First-principles data

1. fluorine-assisted abstraction NH3* + F* → NH2* + HF* on Mo(321) precovered with 7.2 F per nm², 1.11 nm² surface supercell: optB88-vdW//rev-vdW-DF2 (remark: not checked against measurements; an adsorbed state may be short-lived) reaction energy at infinite separation of the adsorbed species 1.04 eV
2. H-terminated Si(100)-(2×1), one H per surface dimer atom, reaction butanal → C4H8O(H)* (in which the surface's Si-H bond parts, with what it took from the surface in brackets), 1.18 nm² surface unit cell: HSE06-D3(BJ)//r2SCAN+rVV10 (remark: not checked against measurements) adsorbed-product state energy with respect to the isolated reactants (with annealing of the surface) -1.95 eV
3. breakup of adsorbed BOC(CF3)(CHC(CF3)(O)) into surface-bound hfac and one B adatom on the iridium (111) surface, hfac: hexafluoroacetylacetonate: optB88-vdW//rev-vdW-DF2 (remark: not checked against measurements) reaction energy at infinite separation of the adsorbed species 0.97 eV
4. reaction Al(CH2CHCH2)(N(CH3)2)* → Al(N(CH3)2)* + CH2CHCH2* on Al/Co-terminated CoAl(110): RPBE//rev-vdW-DF2 (remark: this method puts whole depositions too far uphill) reaction energy at infinite separation of the adsorbed species -0.66 eV
5. the reaction CH3CH(CH3)NCHCHNC(CH3)CH3* → CH3CH(CH3)NCHCHNC(CH2)CH3* + H* on Ni/Si-terminated NiSi(111): RPBE//rev-vdW-DF2 (remark: not checked against measurements; the surface itself rearranges) reaction energy at infinite separation of the adsorbed species -0.84 eV
6. CH2CO(a) → CH2(a) + CO(a) on the rhodium (211) surface: RPBE//rev-vdW-DF2 (remark: not checked against measurements) reaction energy at infinite separation of the adsorbed species -1.18 eV
7. a-SiO2 with a surface OH coverage of 4.1 per nm², reaction Ru(tmm)(CO)3 → Ru(tmm)(CO)2* + CO (Ru(tmm)(CO)3 = tricarbonyl(trimethylenemethane)ruthenium) at a full inhibitor layer of methanesulfonic acid (bound by MeSO3H + OH* → CH3SO3* + H2O; 3.4 per nm²), 1.45 nm² surface unit cell: rev-vdW-DF2//r2SCAN+rVV10 (remark: not checked against measurements; one patch of a glass that a learned potential made; the slab has a lower form) reaction energy from the separated reactants to the adsorbed products 1.65 eV, overall energy change of reaction from isolated reactants to isolated products 1.88 eV
8. SiH2F(a) → SiHF(a) + H(a) on CoSi(100)-Co/Si: r2SCAN+rVV10//rev-vdW-DF2 (remark: not checked against measurements; the slab's lower magnetic state isn't used) reaction energy at infinite separation of the adsorbed species 0.21 eV
9. AlBr2Cl(a) → AlBr2(a) + Cl(a) on Al3Sc(111)-Al/Sc: rev-vdW-DF2 (remark: this method puts whole depositions too far uphill) reaction energy at infinite separation of the adsorbed species -0.13 eV
10. clean (110) surface of tungsten, reaction HfCp(NMe2)3 → C11H22HfN3* + H* (by C-H scission; HfCp(NMe2)3 = (cyclopentadienyl)tris(dimethylamido)hafnium) at a full inhibitor layer of bis(dimethylamino)dimethylsilane (bound by SiMe2(NMe2)2 → SiC4H12N* + C2H6N*; 1.3 per nm²), less one molecule per cell,, 1.48 nm² surface unit cell: rev-vdW-DF2//r2SCAN+rVV10 (remark: not checked against measurements) reaction energy from the separated reactants to the adsorbed products -2.14 eV
11. elementary step cyclo[C(CC)CCHCCHCH]* + O* -> cyclo[C(CC)CCCCHCH]* + OH* on the Ru(10-11) surface: RPBE//rev-vdW-DF2 (remark: not checked against measurements) reaction energy at infinite separation of the adsorbed species 0.92 eV
12. reaction cyclo[CH(SiCl2)CHCHCHCH]* → (Cp)* + SiCl2* on Si-terminated TaSi2(10-12): r2SCAN+rVV10//rev-vdW-DF2 (remark: not checked against measurements) reaction energy at infinite separation of the adsorbed species 0.47 eV
13. a-HfO2 with a surface OH coverage of 6.7 per nm², reaction O-H* + BuCCH → O-(BuCCH·H)* (BuCCH = 1-hexyne), 1.19 nm² surface unit cell: HSE06-D3(BJ)//r2SCAN+rVV10 (remark: not checked against measurements; one patch of a glass that a learned potential made) adsorbed-product state energy with respect to the isolated reactants (with annealing of the surface) -2.28 eV
14. Al(CH2CHCH2)Cl2(a) → Al(CH2CHCH2)Cl(a) + Cl(a) on NiAl(110)-Al/Ni: rev-vdW-DF2 (remark: this method puts whole depositions too far uphill) reaction energy at infinite separation of the adsorbed species 0.33 eV
15. reaction of adsorbed N,N'-dimethylacetamidinate with adsorbed NH3 to give adsorbed N,N'-dimethylacetamidine and adsorbed NH2 on Cu(111), HMe-amd: N,N'-dimethylacetamidine, Me-amd: N,N'-dimethylacetamidinate: rev-vdW-DF2 (remark: not checked against measurements) reaction energy at infinite separation of the adsorbed species 0.52 eV
16. reaction Ni(Me-amd)* → Ni* + Me-amd* on Ni-terminated δ-Ni2Si(100) (axes b < a < c), Me-amd: N,N'-dimethylacetamidinate: r2SCAN+rVV10//rev-vdW-DF2 (remark: this method puts whole depositions too far uphill) reaction energy at infinite separation of the adsorbed species 0.20 eV
17. elementary step Mo(NH2)Br2* + H* → Mo(NH2)Br* + HBr* on β-Mo2N(001) with mixed Mo/N termination: r2SCAN+rVV10//rev-vdW-DF2 (remark: this method puts whole depositions too far uphill; the program warned about an electronic state) reaction energy at infinite separation of the adsorbed species 1.86 eV
18. the reaction CCHCHC* → CHCHC* + C* on Mo/Si-terminated tetragonal MoSi2(110): rev-vdW-DF2 (remark: not checked against measurements) reaction energy at infinite separation of the adsorbed species 0.03 eV
19. SiHN(CH3)2* dissociation to N(CH3)2* + SiH* on Si-terminated TiSi2 (C54) (111): r2SCAN+rVV10//rev-vdW-DF2 (remark: not checked against measurements) reaction energy at infinite separation of the adsorbed species 0.06 eV